[BLYP] Ir5Rh (space group Amm2), (110) surface, 6.9 Å film (remark: doubtful: it includes the strain energy of another functional's geometry): surface energy σ = 2.09 J/m^2